First-principles data

Task: estimate the r2SCAN+rVV10 result for CsTa4Ru7Ge2As4 [I-4m2].
Answer: B0 99 GPa

Q: What does DFT-r2SCAN give for the (123) surface of MgPd8Sb2 [Immm]?
A: The work function is 4.66 eV.

Task: estimate the r2SCAN+rVV10 result for Y2Ni2Si2I [I4/mmm].
Answer: total magnetic moment per atom 0.00 μ_B/atom

Task: estimate the DFT-r2SCAN result for Y2BiScS6 [Ibca].
Answer: average volume per atom 25.1 Å3/atom

Q: What does DFT-r2SCAN give for NaCuAl2Si [I4/mmm]?
A: The total magnetic moment per atom is 0.00 μ_B/atom.

Q: What does r2SCAN, with the LDA for the positron give for Rb2NaCeF6 [Fm-3m]?
A: The positron bulk lifetime τb is 193 ps.

Q: What does r2SCAN+rVV10 give for RhZn2Ga (110) [Cmme]?
A: The work function is 4.71 eV.

Q: What does r2SCAN, against HSE06's band edges give for a Na interstitial defect (Na_i) in monoclinic zinc metasilicate pyroxene?
A: The donor depth below Ec is 0.56 eV and the energy separation between the deepest defect level and the nearest band edge is 0.56 eV.

Q: What does DFT-r2SCAN give for K4Mn15Se21 [C2/m] (remark: the magnetic order is undecided)?
A: The site magnetic moment (max.) is 4.33 μ_B, the magnetization is 0.86 T, the absolute DOS spin polarization at EF is 100 % and the min(E_non-FM) − EFM is 2 meV per magnetic atom.

Q: What does DFT-PBEsol give for BaZnO2 [P3121]?
A: The formation energy per atom is -2.10 eV per atom.

Q: What does r2SCAN+rVV10 give for MnSn3O8 [P2_1/c]?
A: The mass of O2 liberated in step 1 per unit mass of starting material is 1.8 %.

Task: estimate the DFT-r2SCAN result for V5Mn4Fe2 [R-3m].
Answer: average volume per atom 13.0 Å3/atom